DFT results

Q: What does HSE06+SOC give for Ga0.4375Al0.5625As/GaP on GaAs0.5P0.5(001)?
A: The conduction-band offset (GaP minus Ga0.4375Al0.5625As) is -0.0429 eV, the valence-band offset (Ga0.4375Al0.5625As minus GaP) is 0.175 eV, the calculated band gap Eg of Ga0.4375Al0.5625As is 1.78 eV and the calculated band gap Eg of GaP is 1.91 eV.

Q: What does HSE06 with r2SCAN's spin-orbit shift give for BiOCl/PtTe2 bilayer (remark: unreliable, as it has next to no gap)?
A: The calculated band gap Eg of PtTe2 is 0.646 eV and the calculated band gap Eg of BiOCl is 3.51 eV.

Q: What does r2SCAN+rVV10 give for the PdCoO2(01-15) [R-3m]/GeAsSe(001) [Pnna] interface (remark: this method failed a lab check: work of separation)?
A: The work of separation (WoS) is 1.30 J m⁻².

Task: estimate the r2SCAN+rVV10 result for the Si2CN4(100) [Aea2]/ZnSnAs2(110) [I-42d] interface.
Answer: work of separation (WoS) 1.06 J m⁻², shortest nearest-neighbor distance across the interface 1.90 Å and dipole potential step across the interface 0.878 eV

Q: What does r2SCAN+rVV10 give for the MoP(10-10) [P-6m2]/NiSi(001) [Pnma] interface?
A: The work of separation (WoS) is 2.37 J m⁻², the shortest nearest-neighbor distance across the interface is 2.20 Å and the ΔΦ (MoP relative to NiSi) is 0.835 eV.

Task: estimate the r2SCAN+rVV10 with HSE06 band edges result for the ZrO2(111) [Fm-3m]/As2Te3(001) [C2/m] heterojunction.
Answer: valence-band offset (ZrO2 minus As2Te3) -2.89 eV and conduction-band offset (ZrO2 minus As2Te3) 1.44 eV

Task: estimate the r2SCAN+rVV10 with HSE06 band edges result for Ag(111) [Fm-3m]/ThS2(001) [Pnma], coincidence cell 2 (remark: this method failed a lab check: a barrier's change between two metals on one substrate).
Answer: φBn 0.121 eV and φBp 1.53 eV

Q: What does r2SCAN+rVV10 with HSE06 band edges give for MoSi2(001) [I4/mmm]/BaSiF6(10-10) [R-3m] (remark: this method failed a lab check: a barrier's change between two metals on one substrate)?
A: The φBn is 3.46 eV and the φBp is 6.86 eV.